Calculated properties

monoclinic Sb2Te2O7 in C2/m / r²SCAN (remark: doubtful: two programs disagree under PBEsol) / hole mass (harmonic mean over directions): 1.068 m_e
tetragonal AuTi2 in I4/mmm, neutral Vac(Au) center, 27-atom simulation cell, Ti-rich chemical potentials / GGA-PBEsol / defect formation energy: 1.01 eV
trigonal CdTlSbCl6 in P312 / r²SCAN / volume: 31.6 Å³ per atom
Ra2CaBi2 in Cc, Cs substituting for Ra (5-fold site), 1 in 12 / PET-MAD-S 1.6 (machine-learned potential) / substitution energy: 0.82 eV
tetragonal InZn2Ca2 in P4/mbm, neutral Vac(Ca) center, supercell of 30 atoms / HSE / density of states within about 0.4 eV of the Fermi level: 0.449 states/eV per atom
Pt2CuIn in P4/mmm / WC / volume: 15.3 Å³ per atom
AgCoCl3 in Cmc21, sheet, 1 layer / rVV10 (remark: not the ground state) / largest spin moment on one atom: 2.425 μB
PtTi, film with its surfaces parallel to the (110) planes, roughly 8 Å in thickness, outermost Pt sites occupied by Au / HISS / work function: 4.40 eV
BeZnS2 in Pmc21, (010) surface, 12.5 Å film / DFT-LDA / calculated smallest direct gap: 2.905 eV
tetragonal AlSc2Si2 in P4/mbm / r²SCAN / volume: 17.3 Å³ per atom
SnGe in P63/mmc, (10-11) surface, 10.9 Å film, hydrogen-capped / GGA-PBEsol / ionization potential: 4.45 eV
tetragonal Cu4Au in I4/mmm / EAM (force field) (remark: doubtful: it relaxed to a cell whose proportions differ from the given one's by over 8%) / bulk modulus: 173 GPa
tetragonal Ga7ZnCa2 in P-4m2 / r²SCAN / density of states within about 0.4 eV of the Fermi level: 0.213 states/eV per atom
wurtzite-stannite CZTS, As(S) center (site 3 of 3), 1/16 substitution / r²SCAN / calculated widest gap near the Fermi level: 0.403 eV / calculated gap between filled and empty levels: 0.000 eV
monoclinic AuAgS2 in C2/m / HISS / calculated smallest direct gap: 2.011 eV
La3NPBi in P21/m, (010) surface, 6.5 Å film / PET-OMat-S (machine-learned potential) / surface energy: 0.81 J/m²